Computed values

| compound | symmetry | system | method | remark | result |
|---|---|---|---|---|---|
| m-HfO2 | - | complex of a vacant hafnium site and an interstitial hydrogen atom (Va_Hf–H_i), net spin 1 μB at charge 0 and 0 μB at charge -1 | HISS | - | mass-weighted structural difference ΔQ = (Σ m_i ΔR_i²)^½ between charge states 0 and -1 3.49 amu^½ Å; ΔR_max between charge states 0 and -1 0.18 angstrom |
| β-Si3N4(0001) surface bearing 6.0 OH and 6.0 NH per square nanometer | - | ordered monolayer of the silanetriol C12H25F3O3Si (O-H* + R-Si(OH)3 → O-Si(OH)2R* + H2O, R = 12,12,12-trifluorododecyl), 2 molecules per nm², 1 per cell | rev-vdW-DF2 | not checked against measurements; the silanes aren't cross-linked; the uncoated surface has a lower, rebuilt form | monolayer formation energy per molecule from the uncoated substrate and the vapor (negative values favorable) -1.55 eV; reaction energy per unit area relative to the uncoated surface and gas-phase molecules (negative = favorable) -3.1 eV/nm² |
| zinc-blende GaAs | F-43m | Mg on Ga's site next to interstitial H, charge -1, spin 1/2, about Cs symmetry, nucleus: As with 3 Ga at 2.41 to 2.42 Å, 1 H at 2.55 Å and 1 Mg at 2.55 Å, 2.55 Å from the atom with the most spin | r²SCAN on HSE06 geometries | this charge is never the stable one; not fully relaxed; the isotropic part lacks core polarization; in a test radical the isotropic part was over 25% off the all-electron value | isotropic hyperfine coupling to arsenic-75 152 MHz; b(⁷⁵As) (anisotropic hf term, A∥ = a + 2b) -4.41 MHz |
| amorphous In-Ga oxide (In:Ga = 1:5) | - | O atom (bonded to 4 Ga; to 3 Ga without the defect; 3.50 Å from the defect) at an O vacancy with one H 3.2 Å away (charge -1; as H on metal; the missing O was bonded to 3 Ga; the metals nearest to the vacant site are Ga at 1.6 Å, In at 1.8 Å, Ga at 2.1 Å, Ga at 3.1 Å and Ga at 3.4 Å) | r2SCAN meta-GGA | such values missed their lab check; a learned potential made the glass; metals trap two of the electrons, and in HSE06 such forms are almost never as stable as charge +1 | ¹⁷O quadrupolar coupling constant C_Q 2.53 MHz; quadrupolar asymmetry 0.45 |